formula  case  theory  result
reaction of IrHF5 with H2 to form IrH2F4 and HF in the gas phase  -  ωB97X-D3(BJ)  newly formed H–F bond distance in product 2 0.93 Å; H–F Mayer bond order in the second product (new bond) 0.97
complex between the products Pt(CH3O)3F3 and HF of the gas-phase Pt(CH3O)2F4 + CH3OH protolysis  triplet  ωB97X-D3(BJ)  H-F internuclear distance for the bond formed in going from reactants to products 0.95 Å; Mayer bond order (MBO) of the H–F bond created during the reaction 0.89
InF3···PH3 precursor complex on the gas-phase protolysis pathway to In(PH2)F2 + HF  singlet  ωB97X-D3(BJ)  H-F internuclear distance for the bond formed in going from reactants to products 3.91 Å; Mayer bond order (MBO) of the H–F bond created during the reaction 0.00
reaction of RuH(O)F3 with H2 to form RuH2(O)F2 and HF in the gas phase  -  ωB97X-D3(BJ)  newly formed H–F bond distance in product 2 0.93 Å; H–F Mayer bond order in the second product (new bond) 0.97
the reactant complex of the gas-phase protolysis MoF5 + HN(CH3)2 → Mo(N(CH3)2)F4 + HF  doublet  ωB97X-D3(BJ)  H-F internuclear distance for the bond formed in going from reactants to products 2.30 Å; Mayer bond order (MBO) of the H–F bond created during the reaction 0.00
RuF5···CH3OH precursor complex on the gas-phase protolysis pathway to Ru(CH3O)F4 + HF  quartet  ωB97X-D3(BJ)  H-F internuclear distance for the bond formed in going from reactants to products 2.33 Å; Mayer bond order (MBO) of the H–F bond created during the reaction 0.00
TS of the protolysis NbHF4(g) + H2(g) → NbH2F3(g) + HF(g)  singlet path  ωB97X-D3(BJ)  forming H–F bond length 1.14 Å; MBO(H···F) for the bond being formed 0.46